{"compound": "Hf1 Pt1 S4", "system": "2D form", "method": "DFT-HSE06", "IP [eV]": 6.64}